Computed values

PET-OMat-S (machine-learned potential) run on Cd1 S1 Se2 Zn2 (space group Cm), +1% [100] uniaxial strain finished: cell volume per atom = 24.4 Å³ per atom